First-principles data

We ran r2SCAN+U, with HSE06's ε∞ on TiVO4 (Cmmm) and found that its highest vibration at Γ, with the longitudinal shift is 860 cm⁻¹.